{"compound": "wurtzite ZnO", "space_group": "P63mc", "system": "Cu on Zn's site next to S on O's site, charge 0, spin 1/2, about Cs symmetry, nucleus: Cu with 3 O at 1.91 to 2.12 Å and 1 S at 2.22 Å, part of the defect and with the most spin", "method": "r2SCAN on HSE06 geometries", "remark": "transition-metal guests' couplings missed their lab check; the orbital term is left out, and may be large", "⁶³Cu anisotropic hyperfine constant b (A∥ = a + 2b) [MHz]": -206}